## HfZrNiP (Pm)
DFT-PBE results
formation enthalpy: -1.0 eV per atom